Simulation summary

Calculations on HCOO* on Rh(111) (surface cell area 1.01 nm²) with r2SCAN+rVV10//rev-vdW-DF2 (remark: at best metastable in rev-vdW-DF2; a forced packing, past saturation; the slab's lower magnetic state isn't used) yield a mean formation energy per adsorbate (10.9 per nm², against H2O(g), CH4(g) and H2(g)) of 2.32 eV and a mean formation energy per adsorbate (11.9 per nm², against H2O(g), CH4(g) and H2(g)) of 2.74 eV. With r2SCAN+rVV10, we obtain for Be-doped m-Hf0.5Zr0.5O2 (P21/c), 9.38 cat% Be, with 4.69% compensating O vacancies (0 GPa, Zr15Hf14Be3O61 quasirandom supercell, single configuration) a mean Bader charge of Be of 1.76 e, a mean Bader charge of Hf of 2.71 e, a mean Bader charge of Zr of 2.68 e and a mean Bader charge of O of -1.37 e.